First-principles data

| Crystal | Symmetry | System | Theory | Remark | Formation energy per atom [eV/atom] |
|---|---|---|---|---|---|
| O1-NiO2 | P-3m1 | started as P-3m1 | RPA@r2SCAN | - | -0.7 |
| AgFeIr₂ | Fm-3m, cubic | - | hybrid DFT (HSE06) | doubtful: it includes the strain energy of another functional's geometry | 0.3 |
| FeNi5 | P-62m | - | MS-B86bl | doubtful: it includes the strain energy of another functional's geometry | 0.0 |
| PbMgSn₂Te₄ | Cmmm, orthorhombic | - | DFT (LDA) | - | -0.5 |
| HfZrCSi | R3m, rhombohedral | - | SevenNet-l3i5 (machine-learned potential) | - | -0.8 |
| Pt₅Cd | Cmmm, orthorhombic | - | hybrid DFT (HSE06) | doubtful: it includes the strain energy of another functional's geometry | -0.2 |
| ZrPt2Se5Te | Cm | - | r2SCAN+rVV10 | - | -0.7 |
| Au4Ge | I-42m | - | DFT-PBEsol | - | 0.1 |
| Sr₂Zn₄GeSi₃ | P-4m2, tetragonal | - | PBEsol+D3 | doubtful: it includes the strain energy of another functional's geometry | -0.3 |
| VCuZn₂ | P4/mmm, tetragonal | - | DFT (r2SCAN) | not the ground state; doubtful | 0.0 |
| SrPt₂GaAl | I-4m2, tetragonal | - | DFT-PBEsol | - | -0.9 |
| Hf4O4TeS3 | I4mm | - | SevenNet-0+D3(BJ) (machine-learned potential) | - | -2.5 |
| Cu2CdSnSe3Te | Amm2 | - | DFT-PBEsol | - | -0.3 |
| MgZnLa2In2 | Cmme | - | hybrid DFT (HSE06) | doubtful: it includes the strain energy of another functional's geometry | -0.4 |
| Co₅Ni₆Al | Immm, orthorhombic | - | DFT-PBEsol | - | -0.1 |
| AgPt₂CoAl₄ | Cmmm, orthorhombic | - | SevenNet-l3i5 (machine-learned potential) | doubtful: it relaxed to a cell whose proportions differ from the given one's by over 8% | -0.7 |